InGaZnO4 quenched into the amorphous state at 270 K ps⁻¹, O atom (bonded to 1 In and 2 Ga; to 2 In and 1 Ga without the defect; 2.48 Å from the defect) at an O vacancy holding two H (charge +2; as one H on metal and a hydroxyl; the missing O was bonded to 1 In, 1 Ga and 2 Zn; nearest metals Ga at 1.8 Å, Zn at 2.1 Å, In at 2.3 Å, Zn at 2.5 Å and Zn at 3.3 Å) by r2SCAN (remark: not checked against measurements; a learned potential made the glass; without the cell's charged background, about 0.2 eV higher per unit of positive charge; with the core hole its sign may differ) → initial-state O 1s binding-energy shift (relative to its element's mean in the defect-free film) -0.06 eV, initial-state O 1s binding-energy shift (relative to the same atom without the defect) -0.03 eV